DFT results

compound  symmetry  method  remark  formation energy [eV/atom]
Rb3Li2I5  Immm  PET-OMAD-S (machine-learned potential)  -  -1.49
Ag7Cu2  C2/m  PET-OMat-S (machine-learned potential)  -  0.04
CoNiAuAgSn4  Cm, no. 8  AM05  doubtful: it includes the strain energy of another functional's geometry  -0.15
PtPd2Te3Se3  R3, no. 146  r2SCAN+D3(BJ)  -  -0.36